Calculated properties

optB86b-vdW on r2SCAN geometries run on Ni3Si (Pm-3m, #221), Pd diffusion via vacancies, Ni-site substitutional–vacancy pair, vacancy also on the Ni site (remark: not checked against measurements) finished: solute–vacancy binding energy (positive = attractive) = 0.20 eV
r2SCAN + Landauer transport run on fcc Cu Σ7(321)[-111] symmetric tilt GB with Si solute, Cu-site substitution, solute areal density 1.05 nm⁻² (remark: this method missed its lab check on pure metals' clean boundaries; may not be converged) finished: increase in resistance-area product over the clean boundary = 0.026 fΩ m², specific resistance = 0.183 fΩ m², average electron reflection coefficient = 17.3 %, specific Landauer conductance (per unit area) = 0.9462 ×10¹⁵ S/m²
r2SCAN+rVV10 on rev-vdW-DF2 geometries run on clean wurtzite ZnO(10-10), ordered monolayer of the carboxylic acid C8H8O2 (R-COOH → RCOO* + H*, R = benzyl, H* on a surface anion), 2.98 molecules/nm², 1 per cell (remark: this kind of calculation missed its lab check; such changes were mostly too negative) finished: work function shift relative to the uncoated surface, from the vacuum potential step in the absence of band bending = -0.78 eV
PBE0-D3(BJ)/SMD//B3LYP-D4 run on the aqueous cleavage of the Si-N bond of Si(NHSiH3)2(NH2)-NHSiH3 (a cluster model of silicon nitride) by HO2⁻ (keeping its O-O bond), 3 further explicit waters, etchant at 1 mol/L, associative path (remark: this method missed its lab check) finished: G_rel of the product complex (25 °C, reference: infinitely separated reactants) = -20.6 kJ mol⁻¹